* NO/Ru(0001) (methylcyclopentadienyl precoverage 1.9 nm⁻²), A = 1.59 nm²: rev-vdW-DF2 net Bader charge on the adsorbate -0.78 e, work function change on adsorption 0.20 eV, highest harmonic wavenumber of the adsorbate 1327 cm-1
* AlH3(N(CH3)3) adsorbed on Al-terminated θ-CuAl2(001) precovered with 6.2 I per nm², A = 1.46 nm²: rev-vdW-DF2 (remark: the layer rearranges into a higher form than its reference, and a lower one may exist) net Bader charge on the adsorbate -0.27 e, work function change on adsorption -1.06 eV, highest harmonic wavenumber of the adsorbate 3067 cm-1